{"formula": "Ca2GaIn3Te8", "sg": "Pm", "case": "+3.6% biaxial strain parallel to (010)", "xc": "HSEsol", "remark": "without LO-TO splitting", "top optical phonon [cm⁻¹]": 214}
{"formula": "AsBi2PSc4", "sg": "P2/m", "case": "P = 1 GPa", "xc": "PBEsol", "remark": "without LO-TO splitting", "top optical phonon [cm⁻¹]": 306}
{"formula": "Ga8Se7Te", "sg": "P3m1", "xc": "rVV10", "remark": "without LO-TO splitting", "top optical phonon [cm⁻¹]": 284}
{"formula": "CsNaS2Zn", "sg": "C2/c", "xc": "SevenNet-0 (machine-learned potential)", "remark": "without LO-TO splitting", "top optical phonon [cm⁻¹]": 284}
{"formula": "AsBaO6Pd", "sg": "P312", "xc": "HSE06", "remark": "without LO-TO splitting", "top optical phonon [cm⁻¹]": 705}
{"formula": "AlCo2La2Si", "sg": "P4mm", "xc": "MACE-MPA-0 (machine-learned potential)", "remark": "without LO-TO splitting", "top optical phonon [cm⁻¹]": 306}
{"formula": "ZnCN2", "sg": "I-42d", "case": "at 6 GPa", "xc": "PBEsol", "remark": "without LO-TO splitting", "top optical phonon [cm⁻¹]": 2136}
{"formula": "InGeTe2", "sg": "R-3m", "case": "-1.5% biaxial strain in the (0001) plane", "xc": "BEEF-vdW", "remark": "without LO-TO splitting", "top optical phonon [cm⁻¹]": 136}